Computed values

According to r²SCAN+rVV10, the band of the twist of CH2 bonded to C and Mo (mixed with the rock of CH3 bonded to C; one mode per cell) at the reacting site after the step O-MoCl4* + BEt3 → O-MoEtCl3* + BEt2Cl (earlier: MoCl5 binds at O-H and loses Cl as HCl) on SiO2(101) (α-cristobalite, 4.9 single silanols/nm²) (in-plane cell area of 1.6 nm²) (remark: such values missed their lab check in r2SCAN+rVV10; the product may have lower forms) has a vibrational frequency in the harmonic approximation of 887 1/cm and a harmonic vibrational frequency upon H-to-D isotopic substitution of 638 1/cm.
At the r²SCAN+rVV10 level, the band of the Ga-O stretch of OH bonded to Ga (one mode per cell) at the reacting site before the step O-H* + SiH3(NiPr2) → O-SiH3* + HNiPr2 on amorphous InGaZnO4 slab bearing 6.9 OH per square nanometer of surface (in-plane cell area of 1.2 nm²) (remark: such values missed their lab check in r2SCAN+rVV10; one small patch, and a learned potential made the glass) shows a vibrational frequency in the harmonic approximation of 683 1/cm and a harmonic vibrational frequency upon H-to-D isotopic substitution of 668 1/cm.
According to HSE06 at r²SCAN's lattice, the C_O–C_O pair in ferroelectric orthorhombic HfO2 (charge +1, at a 4-fold site of O, C1 symmetry, local vibrational mode: the only one, mainly a stretch of C-C) (remark: its lab check passed, but had no case like this) has a vibrational frequency in the harmonic approximation of 1627 1/cm.
At the r²SCAN level, the Fe_Ga–Be_i pair in wurtzite GaN (charge +1, Cs symmetry, local vibrational mode: the 5th highest of 7, in a phonon gap) (remark: its lab check passed, but had no case like this) shows a vibrational frequency in the harmonic approximation of 470 1/cm and a ν̃_harm (¹⁴N → ¹⁵N at an N 1.79 Å from the defect Be) of 466 1/cm.